Relaxed structures from a DFT study of interstitial O near the interface of SiO2 on Si(001)

They can include metastable forms and reference structures, such as a clean host or a free molecule. Learned potentials proposed many of the starting structures, and made any amorphous part.

A periodic cell (H12O173Si332, charge -1, net moment 1 μB), relaxed in HSE06:
517
Lattice="12.1738 12.1738 0 -12.1738 12.1738 0 -0.3008 0.1299 29.8115" pbc="T T T"
O 0.969 8.331 0.036
O 0.969 20.505 0.034
O 5.982 6.08 0.132
Si -2.801 11.263 0.135
Si 9.371 11.264 0.128
O 5.983 18.255 0.133
O -8.349 13.549 0.251
O 3.825 13.551 0.253
Si 2.464 8.954 0.422
Si 2.463 21.131 0.417
O -1.737 10.117 0.516
O -1.739 22.292 0.511
Si 4.491 5.559 0.646
Si -9.902 13.098 0.569
Si 2.273 13.097 0.57
Si -4.704 6.625 0.698
Si -0.446 7.685 0.658
Si -5.042 10.571 0.658
Si 7.131 10.571 0.653
Si -6.871 14.09 0.721
Si 5.304 14.091 0.721
Si 4.493 17.733 0.651
Si -4.704 18.798 0.693
Si -0.448 19.859 0.653
Si -0.261 3.913 0.769
Si -0.261 16.086 0.769
Si -2.607 3.296 0.929
Si -2.606 15.471 0.93
O -2.303 12.505 1.023
O 9.867 12.504 1.02
Si -9.844 10.983 1.706
Si 2.331 10.982 1.707
Si 3.524 7.343 1.837
Si 3.524 19.52 1.835
Si 6.124 12.252 1.95
Si -1.259 21.614 1.945
Si 1.125 2.435 1.974
Si -0.067 5.877 2.009
Si -4.962 8.595 1.957
Si 7.213 8.594 1.953
Si -1.257 9.44 1.95
Si -6.051 12.253 1.952
Si 1.123 14.609 1.975
Si -0.069 18.052 2.006
Si -3.754 4.977 2.064
Si -7.347 15.914 2.079
Si 4.829 15.914 2.081
Si -3.753 17.152 2.063
Si -2.509 13.577 2.243
Si 9.663 13.575 2.241
Si 0.527 10.416 3.19
Si -7.993 11.561 3.167
Si 4.183 11.56 3.166
Si 0.524 22.59 3.186
Si 2.929 3.144 3.332
Si 1.774 6.644 3.277
Si -6.844 8.013 3.256
Si 5.331 8.012 3.253
Si 2.928 15.318 3.331
Si 1.772 18.819 3.273
Si -1.919 5.56 3.409
Si -3.126 9.096 3.352
Si 9.047 9.096 3.35
Si -5.528 16.463 3.424
Si 6.646 16.461 3.428
Si -1.919 17.735 3.41
Si -0.585 1.778 3.463
Si -4.363 12.865 3.458
Si 7.81 12.863 3.458
Si -0.585 13.955 3.468
Si 1.136 8.549 4.563
Si -7.417 9.806 4.647
Si 4.759 9.804 4.645
Si -8.622 13.398 4.577
Si 3.551 13.396 4.574
Si 1.131 20.722 4.558
Si -1.29 3.677 4.702
Si 2.372 4.919 4.738
Si -6.179 6.182 4.655
Si 5.997 6.183 4.654
Si -3.727 10.963 4.686
Si 8.447 10.962 4.689
Si -0.043 12.11 4.742
Si -1.292 15.854 4.707
Si 2.368 17.094 4.734
Si -0.046 24.282 4.74
Si -2.515 7.348 4.778
Si -4.966 14.662 4.802
Si 7.208 14.659 4.804
Si -2.517 19.522 4.78
Si -0.644 7.972 6.033
Si 2.94 9.157 5.989
Si -5.574 10.373 6.026
Si 6.599 10.368 6.027
Si -10.39 12.784 6.029
Si 1.787 12.785 6.03
Si -6.837 14.015 6.033
Si 5.333 14.009 6.032
Si 4.203 17.704 6.049
Si -0.646 20.148 6.034
Si 2.932 21.329 5.985
Si -3.1 3.071 6.085
Si 0.525 4.304 6.056
Si 4.208 5.534 6.052
Si -4.369 6.738 6.069
Si -1.91 11.558 6.061
Si 10.264 11.557 6.064
Si -3.106 15.252 6.09
Si 0.525 16.482 6.058
Si -4.371 18.913 6.072
Si 1.142 2.454 7.376
Si -3.735 4.902 7.413
Si -0.069 6.134 7.398
Si 3.577 7.356 7.392
Si -4.965 8.561 7.416
Si 7.208 8.56 7.423
Si -1.29 9.758 7.426
Si -9.819 10.963 7.387
Si 2.365 10.968 7.392
Si -6.182 12.203 7.388
Si 5.988 12.197 7.387
Si -2.504 13.407 7.404
Si 9.671 13.405 7.409
Si 1.147 14.629 7.376
Si -7.392 15.856 7.392
Si 4.775 15.851 7.389
Si -3.744 17.081 7.424
Si -0.074 18.31 7.4
Si 3.565 19.525 7.386
Si -1.293 21.93 7.432
Si 2.957 3.082 8.74
Si 1.757 6.728 8.749
Si -8.001 11.573 8.741
Si -4.347 12.823 8.746
Si 7.823 12.812 8.741
Si -0.681 14.035 8.745
Si 6.611 16.439 8.748
Si -0.679 1.856 8.754
Si -1.899 5.519 8.753
Si -6.784 7.934 8.763
Si 5.396 7.939 8.784
Si -3.127 9.145 8.776
Si 0.533 10.398 8.761
Si 4.18 11.573 8.758
Si 2.956 15.252 8.751
Si -5.571 16.453 8.772
Si -1.905 17.7 8.758
Si 1.749 18.901 8.755
Si -3.129 21.316 8.783
Si 0.529 22.569 8.77
Si -1.274 3.692 10.114
Si 2.376 4.904 10.11
Si -2.533 7.303 10.134
Si 1.124 8.55 10.089
Si -7.391 9.762 10.102
Si 4.793 9.767 10.129
Si -3.735 11.001 10.099
Si 8.433 10.997 10.104
Si -12.255 12.225 10.13
Si -0.074 12.233 10.113
Si -8.617 13.416 10.078
Si 3.572 13.42 10.1
Si -4.936 14.645 10.13
Si 7.232 14.634 10.116
Si -1.282 15.867 10.107
Si 2.361 17.073 10.117
Si 6.001 18.258 10.111
Si -2.54 19.478 10.149
Si 1.111 20.719 10.101
Si -6.178 18.271 10.152
Si 2.945 9.139 11.437
Si -5.566 10.385 11.443
Si -6.792 14.008 11.431
Si 2.946 21.313 11.427
Si -3.112 3.095 11.467
Si 0.574 4.285 11.47
Si 4.169 5.495 11.522
Si -4.356 6.67 11.498
Si -0.692 7.926 11.454
Si 6.619 10.394 11.475
Si -1.911 11.633 11.454
Si 10.249 11.618 11.467
Si -10.427 12.843 11.476
Si 1.746 12.84 11.474
Si 5.401 14.017 11.46
Si -3.107 15.301 11.488
Si 0.548 16.457 11.478
Si 4.189 17.654 11.486
Si -4.353 18.859 11.537
Si -0.706 20.101 11.476
Si -0.027 6.109 12.812
Si 3.528 7.352 12.849
Si -4.984 8.543 12.769
Si 7.198 8.558 12.817
Si -1.336 9.769 12.757
Si -9.853 10.959 12.751
Si 2.33 10.966 12.754
Si -6.192 12.204 12.801
Si 6.02 12.222 12.841
Si -2.493 13.478 12.818
Si 9.671 13.465 12.828
Si -7.375 15.794 12.831
Si 4.8 15.817 12.849
Si -0.058 18.274 12.83
Si 3.565 19.509 12.796
Si -1.378 21.932 12.79
Si 1.198 2.498 12.886
Si -3.728 4.86 12.91
Si 1.186 14.662 12.879
Si -3.708 17.061 12.964
Si -6.801 7.976 14.139
Si -3.181 9.19 14.097
Si 0.505 10.32 14.079
Si -8.045 11.543 14.112
Si 4.141 11.561 14.103
Si -4.358 12.89 14.123
Si 0.48 22.502 14.067
Si -0.673 1.914 14.184
Si -1.818 5.507 14.175
Si 5.363 7.985 14.159
Si 8.978 9.198 14.193
Si 7.851 12.889 14.204
Si -0.669 14.083 14.201
Si 1.781 18.852 14.173
Si 1.742 6.702 14.257
Si -9.121 15.201 14.296
Si 3.033 15.205 14.289
Si -5.608 16.364 14.253
Si 6.579 16.393 14.269
Si -1.814 17.735 14.289
Si -2.449 7.402 15.416
Si -3.815 11.048 15.41
Si -12.26 12.175 15.382
Si -0.106 12.15 15.393
Si -6.251 18.292 15.427
Si 1.092 20.686 15.417
Si -6.194 6.165 15.463
Si -7.432 9.765 15.522
Si 4.777 9.813 15.526
Si 8.4 11.061 15.541
Si -1.252 3.708 15.622
Si 2.522 4.914 15.625
Si 1.075 8.561 15.565
Si -8.584 13.265 15.608
Si 3.588 13.284 15.592
Si 2.487 17.095 15.603
Si -2.492 19.623 15.584
Si -5.039 14.511 15.706
Si 7.138 14.564 15.742
Si -1.226 15.873 15.652
Si -4.231 6.595 16.626
Si -4.331 18.644 16.649
Si -5.753 10.908 16.741
Si -1.9 11.428 16.693
Si -9.391 9.316 16.79
Si 2.854 9.4 16.827
Si 6.41 10.948 16.817
Si 10.372 11.462 16.761
Si -10.396 12.261 16.777
Si 1.77 12.31 16.769
Si -3.277 15.618 16.841
Si -3.294 3.556 16.869
Si 0.684 4.314 16.911
Si -0.913 8.46 16.863
Si 4.316 5.638 17.044
Si -6.646 13.194 16.979
Si 5.511 13.233 16.986
Si 0.657 16.597 16.96
O -3.901 17.106 16.978
Si 4.313 17.752 16.99
O -3.883 5.069 17.096
O -1.44 9.952 17.226
O -1.098 22.218 17.24
O -9.869 10.795 17.272
O 2.312 10.867 17.315
Si -1.942 20.856 17.542
O 0.375 5.755 17.597
O 0.309 18.068 17.583
H 4.794 16.523 17.687
H -7.38 16.566 17.717
O -4.343 7.622 17.889
H -2.15 12.31 17.863
H 10.128 12.376 17.908
O 8.811 9.212 18.028
O -4.652 19.363 18.041
O -5.301 10.15 18.138
O 1.243 13.052 18.117
O 3.057 20.573 18.132
O 1.048 3.323 18.157
O 3.121 8.479 18.154
O 6.643 10.208 18.23
O -10.891 12.917 18.181
O 1.058 15.648 18.234
O -2.964 3.115 18.412
O -0.836 7.836 18.37
O -3.001 15.198 18.403
Si 4.143 19.469 18.631
O -1.083 20.036 18.647
Si 4.273 7.429 18.674
Si 7.269 8.71 18.711
Si -0.485 6.338 18.826
Si -5.155 8.677 18.791
O -6.646 8.079 18.95
O -1.852 17.543 18.903
Si -0.583 18.529 18.852
Si 1.587 2.075 19.023
O -1.831 5.475 18.981
O 5.618 8.193 19.006
Si 1.577 14.336 19.021
Si -7.571 13.496 19.194
Si 4.58 13.527 19.198
O -8.977 14.347 19.229
O 3.186 14.401 19.226
Si -2.517 4.149 19.584
Si -2.554 16.254 19.557
O -7.866 12.008 19.811
O 4.268 12.05 19.816
O 3.758 6.792 20.121
O 3.722 18.882 20.112
O 0.381 6.317 20.167
O -4.35 8.827 20.18
O -6.538 14.268 20.175
O 5.616 14.296 20.183
O 0.31 18.435 20.179
O 7.794 8.765 20.275
O 0.773 1.965 20.419
O -3.775 4.631 20.447
O 0.769 14.155 20.415
O -3.794 16.764 20.425
O -1.418 3.407 20.466
O -1.459 15.537 20.466
H -10.054 10.998 20.615
H 2.12 10.981 20.633
O -6.096 17.904 20.805
O 6.081 17.913 20.805
H 2.43 7.894 21.033
H 2.378 20.041 20.993
O -3.467 11.137 21.135
O 8.718 11.133 21.136
Si -8.724 11.395 21.068
Si 3.45 11.393 21.075
O 10.575 13.045 21.128
O -4.172 13.631 21.106
O 7.985 13.628 21.092
Si -0.647 2.188 21.158
O -1.581 13.017 21.15
Si -0.649 14.353 21.162
Si 4.727 6.402 21.375
Si 4.702 18.531 21.377
Si -4.91 4.916 21.53
Si -4.062 9.686 21.518
Si 8.109 9.682 21.537
Si -5.629 14.192 21.508
Si 6.535 14.192 21.505
Si -4.912 17.087 21.516
Si 0.541 6.958 21.633
Si 0.497 19.104 21.631
O 1.681 20.196 21.637
O 1.727 8.043 21.675
O -7.968 10.121 21.714
O 4.224 10.132 21.719
Si -3.063 12.599 21.664
Si 9.101 12.599 21.65
O -0.833 7.683 22.049
O -5.47 15.682 22.105
O 6.708 15.685 22.104
O -0.863 19.833 22.073
O -7.148 7.701 22.199
O 5.08 7.717 22.233
O -8.841 12.543 22.208
O 3.323 12.534 22.226
O 4.003 5.276 22.291
O -5.456 9.79 22.311
O 4.006 17.405 22.298
O 6.737 9.853 22.374
O -2.986 9.011 22.493
O 0.785 5.704 22.625
Si -6.947 9.253 22.596
Si 5.255 9.278 22.607
O -6.327 13.249 22.637
O 5.838 13.258 22.639
O 0.788 17.869 22.634
O -2.981 21.23 22.552
O -0.401 2.648 22.69
O -0.4 14.823 22.69
O -4.404 5.809 22.783
O -4.389 17.973 22.766
O -2.203 4.563 23.2
Si -1.785 8.236 23.21
Si -7.851 13.331 23.204
Si 4.319 13.315 23.217
O -8.272 14.883 23.15
O 3.882 14.864 23.188
O -2.188 16.748 23.204
Si -1.798 20.414 23.236
O -3.135 12.681 23.281
O 9.04 12.709 23.268
Si 3.884 4.263 23.542
Si 3.878 16.416 23.57
Si -1.161 3.504 23.831
Si -1.16 15.678 23.832
Si -3.212 5.637 23.862
Si -3.215 17.811 23.86
O -2.432 7.028 24.08
O -2.449 19.205 24.105
Si 1.086 5.318 24.151
O -0.916 9.153 24.228
O -7.179 9.416 24.199
O 4.984 9.432 24.212
Si 1.079 17.491 24.164
O -0.894 21.307 24.249
O 2.467 4.523 24.259
O 2.47 16.712 24.284
O -0.867 12.413 24.485
O 11.299 12.406 24.486
Si -2.318 13.105 24.598
Si 9.852 13.109 24.592
O -7.128 16.712 24.643
O -2.054 2.519 24.743
O -0.073 4.321 24.701
O 4.238 12.639 24.695
O -7.948 12.656 24.682
O -2.064 14.691 24.733
O -0.068 16.481 24.711
O 5.049 16.702 24.657
O 1.148 6.667 25.022
O -10.484 11.998 24.979
O 1.697 11.994 24.985
O 1.127 18.841 25.033
O 4.792 7.063 25.172
O 4.801 19.229 25.165
O -3.755 5.112 25.282
O -3.767 17.27 25.273
Si -6.741 8.508 25.47
Si 5.428 8.517 25.47
O -5.118 8.503 25.636
O 7.052 8.502 25.639
Si -11.956 12.15 25.63
Si 0.224 12.15 25.629
Si 4.946 5.611 25.848
Si -0.998 9.367 25.838
Si -9.092 12.286 25.764
Si 3.087 12.28 25.774
O -3.098 12.631 25.909
O 9.065 12.635 25.9
Si 4.951 17.783 25.857
Si -0.995 21.54 25.853
O -2.585 9.408 26.124
O -2.583 21.587 26.129
O -0.247 10.738 26.305
O -0.245 22.915 26.314
Si 1.129 7.37 26.47
O 2.261 8.523 26.515
Si 1.124 19.545 26.48
O 2.262 20.694 26.509
O 0.317 1.301 26.6
O -0.301 8.124 26.625
Si -4.1 9.268 26.644
Si 8.072 9.269 26.642
O 0.32 13.473 26.602
O -5.883 5.728 26.736
O -8.865 11.008 26.723
O 3.303 11.01 26.744
O -9.266 13.565 26.75
Si -4.416 17.245 26.743
O -5.89 17.895 26.733
O -0.3 20.304 26.656
Si -4.41 5.074 26.75
O 3.69 5.204 26.761
O -4.7 10.761 26.833
O 7.472 10.762 26.833
O 2.912 13.566 26.751
O 3.697 17.385 26.773
O -7.364 8.987 26.889
O 4.811 8.989 26.897
Si -3.877 12.104 27.199
Si 8.294 12.105 27.193
O -4.7 15.73 27.211
O 7.474 15.732 27.209
Si -8.86 9.487 27.259
Si 3.316 9.485 27.268
Si -10.614 14.095 27.48
Si 1.564 14.095 27.481
O 1.752 3.542 27.639
O 1.404 6.198 27.574
O 1.756 15.716 27.639
O 1.409 18.373 27.582
Si 2.491 4.996 27.809
O -3.447 5.889 27.772
O -4.878 13.218 27.778
O 7.293 13.22 27.776
Si 2.494 17.17 27.816
O -3.451 18.064 27.761
O -4.009 8.478 28.048
O -4.009 20.654 28.048
O -2.84 11.73 28.381
O 9.333 11.736 28.375
Si -4.876 14.695 28.428
Si 7.298 14.696 28.426
Si -3.437 7.158 28.809
O -9.172 9.399 28.848
Si -3.438 19.33 28.802
O 3.005 9.391 28.856
O -10.889 13.387 28.911
O 1.286 13.388 28.913
H -0.167 4.276 29.17
H -6.132 10.486 29.229
H 6.038 10.485 29.226
H -0.166 16.448 29.17
O 3.175 5.171 29.27
O -6.27 14.769 29.264
O 5.904 14.772 29.264
O 3.175 17.341 29.278
O -1.914 19.599 29.347
O -1.912 7.429 29.35
O -3.612 14.992 29.381
O 8.562 14.995 29.379
